DFT results

Compound, Space group, Method, net magnetic moment μ [μB per atom]
CaTiGeO5, "Cc, #9", HSE06, 0.00
YB2C, "R-3m, #166", r²SCAN, 0.00
willemite (Zn2SiO4), -, r²SCAN, 0.00
In2Mo6Se7, "R3, #146", r²SCAN, 0.00
CuBeSe2, "P-4m2, #115", r²SCAN, 0.00
KGaAs, "P-6m2, #187", r²SCAN, 0.00
Nb2TcH, "I4/mcm, #140", r²SCAN, 0.00
Li2MnO2F, C2/m, r²SCAN+U, 0.00